Simulation summary

Within HSE06, a Si vacancy with added H near the interface of SiO2 on Si0.75Ge0.25(001) strained to Si (3.5 Å into the Si0.75Ge0.25 from interface 1) (remark: one site in one model; the defect moves or rebonds away from this site; this method missed its lab check) is found to have a Fermi contact coupling of 29Si at the atom carrying the most spin, charge state 0 of -223.5 MHz.

Within HSE06, a C vacancy near the SiO2/4H-SiC(11-20) interface (4H-SiC region, 5.3 Å from interface no. 1, 4 Si in the site's first coordination shell) (remark: one site in one model; this method missed its lab check) is found to have a Fermi contact coupling of 29Si at the atom carrying the most spin, charge state +1 of -139.5 MHz.